Calculated properties

r²SCAN gives YScBe7 [R-3m, rhombohedral] an E_f of -0.1 eV per atom.

r²SCAN gives a Zr3Pb2C2(0001) slab [P-3m1, trigonal] a surface energy σ of 0.3 J/m².

r2SCAN+rVV10 gives Rb2MgSiTe2Se2 [P2_12_12, orthorhombic] a B_0 of 23 GPa.

r²SCAN predicts that an IrGa(001) slab [C2/m, monoclinic] has a vacuum work function of 5.0 eV.

HSE06 predicts that Cs2KLaH6 [Fm-3m, cubic] has a V/N of 25 Å³/atom.

r²SCAN gives Ta3VSb12O32 [P1] a mass density of 6.73 g/cm^3, a decomposition energy (negative if stable) of 8 meV per atom and a cohesion energy of 5.00 eV per atom.

PBEsol predicts that Ca3Pt2 [P4/mbm, tetragonal] has an E_f of -0.8 eV per atom.

r²SCAN predicts that Zr2NiSi4Te2 [I4/mmm] has a V/N of 20 Å³/atom.

r²SCAN gives MgCuGaSn3As6 [P21] an E_f of -0.2 eV per atom.

r²SCAN predicts that a Ru3Nb5O16(01-1) slab [P1, triclinic] has a surface energy σ of 1.4 J/m².

r²SCAN gives Hf5As4 [P-3m1, trigonal] a V/N of 20 Å³/atom.

r²SCAN gives a Ba3TiO5(111) slab [P4/ncc, tetragonal] (remark: perhaps lowered by a distortion) a surface energy σ of 0.8 J/m².

r²SCAN predicts that the (102) surface of ZnGa2SiAs4 [I-42m] has a VBM depth below vacuum of 5.2 eV.

r²SCAN predicts that Mo3Pd25In4 [Pm-3m, cubic] has a V/N of 15 Å³/atom.

r²SCAN predicts that CsSbSe2 [P2_1/c, monoclinic] has a mass density of 4.48 g/cm^3, a decomposition energy (negative if stable) of 22 meV per atom and a cohesion energy of 2.89 eV per atom.

DD-r2SCANH with spin-orbit coupling predicts that PbCdS2 [Fd-3m, cubic] has a calculated VBM–CBM gap of 1.8 eV.